- PoAl₂S₄ (I4/m): optB88-vdW formation enthalpy -1.08 eV per atom
- MgZnS₂ (P4̄m2): r²SCAN formation enthalpy -1.30 eV per atom